With DFT-HSE06, we obtain for the Ru<sub>Ge</sub> defect in tetragonal magnesium orthogermanate (I4<sub>1</sub>/amd, tetragonal) (1 in 4) a lattice constant a of 5.865 Å, a c lattice constant of 8.297 Å, an average of the 4 shortest interatomic distances from the doping site of 1.891 Å and a volumetric strain based on volume per atom of 1.953 %.